formula, case, theory, remark, harmonic vibrational frequency (intensity-weighted average) [cm-1]
"hydroxylated α-cristobalite SiO2(101) (single silanols, 4.9 OH/nm²)", "band of the symmetric C-H stretch of CH3 bonded to Si (3 modes per cell) at the reacting site before the step O-SiMe3* + MgCp2 → O-Mg(C5H5)* + Si(C5H5)Me3 (earlier: SiMe3(NMe2) binds at O-H and loses NMe2 as HNMe2), 1.6 nm² cell", PBEsol, such values missed their lab check in r2SCAN+rVV10, 2945